InGaZnO4 with an amorphous structure, Ga atom (neighbours O at 1.81, 1.84, 1.84 and 1.91 Å; nearest metal In at 2.93 Å; 2.99 Å from the defect) at interstitial H (charge 0; as H on metal; nearest metals Zn at 1.8 Å, Zn at 2.7 Å, Ga at 3.0 Å, Ga at 3.3 Å and Ga at 3.3 Å) / r2SCAN meta-GGA (remark: a learned potential made the glass; this form is never the stable one in HSE06) / s-channel spin population in the atom's projector augmented-wave sphere: -0.001 electrons / α minus β p-electron population in the atom's PAW sphere: -0.002 electrons / on-site d spin population (PAW sphere): 0.000 electrons
amorphous In-Ga-Zn oxide (In:Ga:Zn = 5:1:3), Zn atom (neighbours O at 1.89, 2.03 and 2.24 Å; nearest metal Zn at 2.93 Å; 1.79 Å from the defect) with the most spin in its sphere at an O vacancy (charge +1; the missing O was bonded to 3 In and 1 Zn; nearest metals Zn at 1.8 Å, In at 2.2 Å, In at 2.3 Å, In at 2.5 Å and In at 3.6 Å) / LAK on r2SCAN geometries (remark: a learned potential made the glass; it may ionize in a larger cell; this form is never the stable one in HSE06) / s-channel spin population in the atom's projector augmented-wave sphere: 0.091 electrons / α minus β p-electron population in the atom's PAW sphere: 0.055 electrons / on-site d spin population (PAW sphere): -0.003 electrons
amorphous In-Ga-Zn oxide (In:Ga:Zn = 1:3:6), Zn atom (neighbours O at 1.89, 2.06 and 2.07 Å; nearest metal Zn at 2.64 Å; 1.95 Å from the defect) with the most spin in its sphere at an O vacancy (charge +1; the missing O was bonded to 4 Zn; nearest metals Zn at 1.9 Å, Zn at 2.0 Å, Zn at 2.8 Å, Zn at 2.9 Å and Zn at 3.2 Å) / HSE06 on r2SCAN geometries (remark: a learned potential made the glass; this form is never the stable one in HSE06) / s-channel spin population in the atom's projector augmented-wave sphere: 0.091 electrons / α minus β p-electron population in the atom's PAW sphere: 0.063 electrons / on-site d spin population (PAW sphere): 0.003 electrons
non-crystalline Ga-Zn oxide of metal composition Ga:Zn = 1:2, Zn atom (neighbours O at 1.94, 1.99, 2.02 and 2.07 Å; nearest metal Ga at 3.00 Å; 3.81 Å from the defect) at interstitial H (charge 0; as H on metal; nearest metals Zn at 1.7 Å, Zn at 1.9 Å, Ga at 2.9 Å, Zn at 3.6 Å and Ga at 3.7 Å) / LAK on r2SCAN geometries (remark: a learned potential made the glass; the structure isn't a minimum in HSE06; this form is never the stable one in HSE06) / s-channel spin population in the atom's projector augmented-wave sphere: -0.002 electrons / α minus β p-electron population in the atom's PAW sphere: 0.000 electrons / on-site d spin population (PAW sphere): 0.004 electrons